{"compound": "zirconium", "system": "(10-10)-oriented slab, about 11 Å thick, with Ti for the outermost Zr", "method": "LDA", "magnetization M [Bohr magnetons per atom]": 0.00}
{"compound": "tetrataenite (FeNi)", "method": "LDA", "magnetization M [Bohr magnetons per atom]": 1.66, "experiment": "Fe0.5Ni0.5 (alloy, Fm-3m): saturation moment per atom 1.56 μB (single crystal, 300 K, disordered, volume magnetization)"}
{"compound": "FeCo3PtNi3", "space_group": "P-4m2", "method": "PBE", "magnetization M [Bohr magnetons per atom]": 1.21}
{"compound": "CoFe", "space_group": "Cmmm", "system": "(010) surface, 4.0 Å film", "method": "LDA", "magnetization M [Bohr magnetons per atom]": 2.21}
{"compound": "RuPtAuCu", "space_group": "Pmm2", "method": "PBE", "remark": "doubtful", "magnetization M [Bohr magnetons per atom]": 0.17}
{"compound": "B2 iron rhodium", "space_group": "Pm-3m", "system": "(110) surface, 8.5 Å film", "method": "PBE", "magnetization M [Bohr magnetons per atom]": 2.13}
{"compound": "alpha-manganese(II) telluride", "method": "LDA", "remark": "not the ground state", "magnetization M [Bohr magnetons per atom]": 2.02}
{"compound": "H4FeMnO4", "space_group": "P2/m", "system": "sheet, 1 layer", "method": "HSE06", "remark": "not the ground state", "magnetization M [Bohr magnetons per atom]": 0.90}
{"compound": "TaVSe8", "space_group": "P422", "method": "RPBE", "magnetization M [Bohr magnetons per atom]": 0.07}
{"compound": "hcp Ni", "space_group": "P63/mmc", "system": "(0001) surface, 11.9 Å film", "method": "LDA", "magnetization M [Bohr magnetons per atom]": 0.60}
{"compound": "chromium metal", "system": "(001)-oriented slab, about 10 Å thick, with Mn for the outermost Cr", "method": "WC", "remark": "doubtful", "magnetization M [Bohr magnetons per atom]": 0.76}
{"compound": "VGeSn", "space_group": "Fdd2", "system": "(010) surface, 6.7 Å film", "method": "r2SCAN", "magnetization M [Bohr magnetons per atom]": 0.78}